DFT results

Formula, Functional, Newly formed Re–Si bond distance in product 1 [Å], Mayer bond index for the Re-Si bond formed in the first product, Hirshfeld atomic charge of rhenium in product 1 [e], new H–Cl bond length in the second product [Å], Mayer's bond order for the new hydrogen-chlorine bond in the second-listed product
the gas-phase silylation ReCl5 + SiH4 → Re(SiH3)Cl4 + HCl, ωB97X-D3(BJ), 2.48, 0.94, 0.35, 1.28, 0.99